Calculated properties

Task: estimate the r2SCAN+rVV10 result for the interface between Pd(001) and Sc₂Si₂O₇(111) (remark: this method failed a lab check: a work of adhesion's change between two substrates).
Answer: separation work 0.970 J m-2, work of adhesion (capped at twice the metal surface energy) 0.965 J m-2 and wetting angle θ 123 °

Task: estimate the r2SCAN+rVV10 result for P2/c LuTaO4(010) on I-42d CaGeN2(110).
Answer: ideal work of separation (W_sep) 1.53 J m-2, shortest nearest-neighbor distance across the interface 2.07 Å and interfacial dipole shift 0.754 eV

Q: What does r2SCAN+rVV10 give for R-3m LiPb(10-11) on Pm-3m NbIr3(100)?
A: The ideal work of separation (W_sep) is 3.25 J m-2, the shortest nearest-neighbor distance across the interface is 2.73 Å and the work function difference (LiPb minus NbIr₃) is -0.966 eV.

Q: What does r2SCAN+rVV10 give for Pm-3m MgPd(110) on Fm-3m Al(100), fit 4?
A: The ideal work of separation (W_sep) is 2.53 J m-2, the shortest nearest-neighbor distance across the interface is 2.44 Å and the work function difference (MgPd minus Al) is -0.155 eV.

Q: What does r2SCAN+rVV10 give for a tetragonal AlInP₂(112) [zincblende (110)]/tetragonal BaSrTi₂O₆(100) [perovskite (110)] stack?
A: The ideal work of separation (W_sep) is 1.38 J m-2, the shortest nearest-neighbor distance across the interface is 1.81 Å and the interfacial dipole shift is 1.80 eV.

Task: estimate the r2SCAN+rVV10 result for P63/mmc Zr(10-11) on F-43m InAs(110), fit 2 (remark: this method failed a lab check: work of separation).
Answer: ideal work of separation (W_sep) 2.48 J m-2

Q: What does r2SCAN+rVV10 give for a hexagonal Tb(0001)/W(110) (Im-3m) stack?
A: The ideal work of separation (W_sep) is 3.62 J m-2, the shortest nearest-neighbor distance across the interface is 2.83 Å and the work function difference (Tb minus W) is -1.62 eV.

Task: estimate the r2SCAN+rVV10 result for a cubic HoMg(100)/cubic TaN(100) stack, coincidence cell 2.
Answer: ideal work of separation (W_sep) 2.57 J m-2, shortest nearest-neighbor distance across the interface 2.16 Å and work function difference (HoMg minus TaN) -0.0871 eV

Task: estimate the r2SCAN+rVV10 result for a cubic SrCl₂(110)/tetragonal ZnSiAs₂(110) stack.
Answer: ideal work of separation (W_sep) 0.327 J m-2, shortest nearest-neighbor distance across the interface 2.19 Å and interfacial dipole shift -1.50 eV

Task: estimate the r2SCAN+rVV10 result for Rh(111) on HfO2(210) (polar orthorhombic hafnia structure) (remark: this method failed a lab check: a work of adhesion's change between two substrates).
Answer: separation work 1.46 J m-2, work of adhesion (capped at twice the metal surface energy) 1.46 J m-2 and wetting angle θ 117 °

Q: What does r2SCAN+rVV10 give for a monoclinic Ga₂Se₃(010)/tetragonal CuInS₂(110) stack?
A: The ideal work of separation (W_sep) is 1.17 J m-2, the shortest nearest-neighbor distance across the interface is 2.29 Å and the interfacial dipole shift is -0.448 eV.

Q: What does r2SCAN+rVV10 give for an orthorhombic ZrSi₂(010)/orthorhombic SrGd₂O₄(001) stack (remark: this method failed a lab check: work of separation)?
A: The ideal work of separation (W_sep) is 1.73 J m-2.